DFT results

Within r²SCAN+rVV10//rev-vdW-DF2, CH3CH(CH3)NCHCH3/Ni2Al3(10-11) (Al-terminated) (remark: the same calculation in rev-vdW-DF2 missed its lab check on binding energies) is found to have a harmonic free energy of adsorption at 10 Pa (200 °C) of -0.90 eV, a harmonic free energy of adsorption at 10 Pa (300 °C) of -0.61 eV and a harmonic free energy of adsorption at 10 Pa (400 °C) of -0.32 eV.

Within r²SCAN+rVV10//rev-vdW-DF2, CH3CHO adsorbate on Al/Cu-terminated η2-CuAl(001) slab (axes b < c < a) (remark: the same calculation in rev-vdW-DF2 missed its lab check on binding energies) is found to have a harmonic free energy of adsorption at 10 Pa (200 °C) of -0.62 eV, a harmonic free energy of adsorption at 10 Pa (300 °C) of -0.35 eV and a harmonic free energy of adsorption at 10 Pa (400 °C) of -0.08 eV.

Within optB88-vdW//rev-vdW-DF2, the HCHO/Rh(100) adsorption system (remark: the same calculation in rev-vdW-DF2 missed its lab check on binding energies) is found to have a harmonic free energy of adsorption at 10 Pa (200 °C) of -0.17 eV, a harmonic free energy of adsorption at 10 Pa (300 °C) of 0.09 eV and a harmonic free energy of adsorption at 10 Pa (400 °C) of 0.35 eV.